First-principles data

Crystal  Symmetry  Case  lab value  Method  Remark  Ionisation energy [eV]
ordered In0.5Ga0.5S  -  neutral S vacancy (next to 3 In) in a sheet, 36-atom cell  -  PBEsol  doubtful  5.89
rutile hafnium oxide  -  (110)-oriented surface, 13.5 Å film  -  LDA  -  7.66
trigonal Pb3STe2  P-3m1  (10-10)-oriented surface, 3.9 Å film  -  HSE03  -  4.39
CrBr3  -  sheet  -  r²SCAN  -  7.04
monoclinic GeSiSn  C2/m  (001)-oriented surface, 10.6 Å film, hydrogen-capped  -  PBE  -  4.70
monoclinic Ga2GePbTe2  C2/m  nanosheet, 2 layers  -  r2SCAN+D3(BJ)  -  4.48
Si3H  -  sheet, with F for the outermost H  -  HSE06  -  7.16
orthorhombic AuGe4K3  Pmmn  (100)-oriented surface, 16.4 Å film  -  PBEsol  -  3.06
orthorhombic titanium dioxide  Pnma  (010)-oriented surface, 5.6 Å film  TiO2 (anatase, I41/amd): ionisation energy 7.3 eV (valence band maximum relative to vacuum)  PBEsol  -  7.85
Hf2S6Zr  -  nanosheet  -  HSEsol  -  7.04
orthorhombic ordered In0.2Ga0.8As  Imm2  (100)-oriented surface, 4.1 Å film  -  LDA  -  5.24
α-cristobalite silica  P41212  (001)-oriented surface, 7.0 Å film  SiO2 (amorphous): ionisation energy 9.4 eV  HSE06@PBE  -  9.47
AlInO3  R3c  (11-20) surface, 7.8 Å film  -  PBE+D3(BJ)  -  6.66
ordered Sn0.5Ge0.5Se2  -  nanosheet  -  PBE+SOC  -  5.82
monoclinic FeNiSi2  P21  (100)-oriented surface, 4.5 Å film  -  PBE  doubtful  4.86
InAlAsSb  R3m  (11-20) surface, 8.6 Å film  -  PBEsol  -  4.94